Simulation summary

* Na2MnTe3 [No. 12]: r²SCAN+rVV10 saturation magnetization 0.21 T, electron spin polarisation at ε_F 100 %
* Co5Al [No. 12]: DFT-r2SCAN saturation magnetization 1.53 T, electron spin polarisation at ε_F -66 %
* CsTlCuCl6 [No. 5]: r²SCAN+U+rVV10 saturation magnetization 0.041 T
* Ba4Cr2TaS9 [No. 150]: DFT-r2SCAN saturation magnetization 0.15 T
* La2NbO5 [No. 62]: DFT-r2SCAN saturation magnetization 0.091 T, electron spin polarisation at ε_F 100 %
* NaSr2PuO6 [No. 14]: DFT-r2SCAN saturation magnetization 0.079 T
* Sc12Co6Al [Im-3]: DFT-r2SCAN saturation magnetization 0.029 T, electron spin polarisation at ε_F -32 %
* Rb3EuSi2O7 [No. 194]: DFT-r2SCAN saturation magnetization 0.32 T
* IrPd7Pt4 [No. 164]: DFT-r2SCAN saturation magnetization 0.12 T, electron spin polarisation at ε_F -24 %
* V5WMn6 [No. 65]: DFT-r2SCAN saturation magnetization 0.16 T, electron spin polarisation at ε_F 12 %
* FeIr4Zn2Sn [No. 123]: DFT-r2SCAN saturation magnetization 0.45 T, electron spin polarisation at ε_F 27 %
* Mo(SO4)2 [No. 2]: r²SCAN+U+rVV10 saturation magnetization 0.16 T
* Th6Mn23-type Yb6Fe23 [Fm-3m]: DFT-r2SCAN saturation magnetization 1.60 T, electron spin polarisation at ε_F -79 %
* NaNi4(PO4)3 [Pnnm]: r²SCAN+U saturation magnetization 0.20 T
* Fe3RhPd4 [No. 51]: DFT-r2SCAN saturation magnetization 1.23 T, electron spin polarisation at ε_F -45 %
* EuFeTeO6 [No. 163]: r²SCAN+U saturation magnetization 1.10 T